Computed values

Within DFT (PBEsol), Sn5S2SeTe2 [R-3m] (+0.8% biaxial strain in the (0001) plane) is found to have an energy relative to the unstrained cell of 0.801 meV/atom and a mean in-plane stress, positive in tension of 0.611 GPa.
Within DFT (PBEsol), brownmillerite Ba2In2O5 (+2% uniaxial strain along [010]) is found to have an energy relative to the unstrained cell of 1.852 meV/atom and a uniaxial stress, positive in tension of 1.905 GPa.
In2Al2Ga2Te5Se [Cm] (+4.5% uniaxial strain along [010], other dimensions held) was studied in rev-vdW-DF2, where its energy relative to the unstrained cell equals 11.51 meV/atom and its uniaxial stress, positive in tension equals 2.574 GPa.
Sb2Si3S9 [P6_3/m] (-1% biaxial strain in the (0001) plane) was studied in PET-MAD-S 1.6+D3(BJ) (machine-learned potential), where its energy relative to the unstrained cell equals 0.906 meV/atom and its mean in-plane stress, positive in tension equals -0.568 GPa.
Hg3SeTe2 [I-4m2] (+3.6% shear strain between [100] and [001]) was studied in PET-OMAD-S+D3(BJ) (machine-learned potential), where its energy relative to the unstrained cell equals 2.222 meV/atom and its shear stress equals 0.626 GPa.
Fe5CoNi2 [I4/mmm] (-1% biaxial strain in the (001) plane) was studied in MACE-MPA-0 (machine-learned potential), where its energy relative to the unstrained cell equals 1.286 meV/atom and its mean in-plane stress, positive in tension equals -1.859 GPa.